Task: estimate the DFT-PBEsol result for tetragonal yttrium nickel manganese germanide (Y2Ni3MnGe4) in P-4m2 ((001) plane strained biaxially by -2.4%).
Answer: N(E) within ~0.2 eV of E_F 0.571 states/eV per atom, maximum local spin moment 2.214 μ_B and average in-plane stress (tensile positive) -3.369 GPa

Task: estimate the DFT-r2SCAN result for tetragonal Y-Au-Hg compound Y4AuHg in P4/mmm.
Answer: heat of formation -0.48 eV/atom

Q: What does PET-OMat-S (machine-learned potential) give for La3Ni2S6 in I4/mmm (-1.2% biaxial strain in the (001) plane)?
A: The E_strain is 3.139 meV per atom and the average in-plane stress (tensile positive) is -1.956 GPa.

Task: estimate the DFT-PBEsol result for orthorhombic Fe-Pt-Ni compound Fe5Pt6Ni in Cmmm.
Answer: N(E) within ~0.4 eV of E_F 0.839 states/eV per atom, spin polarization ratio near the Fermi energy -39.71 % and maximum local spin moment 3.038 μ_B

Task: estimate the PET-OMat-S (machine-learned potential) result for tetragonal V-Al compound V2Al in I4/mmm.
Answer: lowest zone-centre optic mode frequency (negative when imaginary) 259.4 cm^-1

Q: What does rVV10 give for monoclinic C20H8O2 in P21/c?
A: The heat of formation is -0.06 eV/atom.

Q: What does DFT-HSE06 give for monoclinic copper gold bismuth telluride (CuAuBi2Te6) in Cm?
A: The calculated minimum vertical band gap is 0.697 eV.

Task: estimate the BEEF-vdW result for trigonal Nb-W-Ta compound Nb4W2Ta3 in P-3m1.
Answer: volume 17.7 Å^3/atom

Task: estimate the DFT-PBEsol result for orthorhombic Rh-Ni-Ag-In compound RhNiAgIn3 in Amm2 ((001) plane strained biaxially by +1%) (remark: doubtful).
Answer: E_strain 1.932 meV per atom

Task: estimate the DFT-HSE06 result for CrPtF6 in P-1 (spins ferromagnetic).
Answer: maximum local spin moment 2.481 μ_B

Q: What does DFT-HSE06 give for Cs2MnI6 in Fm-3m?
A: The calculated band gap is 0.00 eV.

Q: What does rMS-RPBEl give for orthorhombic Co-Ni compound Co3Ni7 in Amm2?
A: The N(E) within ~0.2 eV of E_F is 0.894 states/eV per atom, the spin polarization ratio near the Fermi energy is -67.08 % and the maximum local spin moment is 1.864 μ_B.